Calculated properties

DFT-LDA predicts that orthorhombic AgHg3Nb6 (space group Amm2, orthorhombic) (remark: doubtful: it includes the strain energy of another functional's geometry) has a Nb3Ag2–Nb3Hg2 mixing energy (I4/mmm endmembers as reference) of -9.737 meV/atom.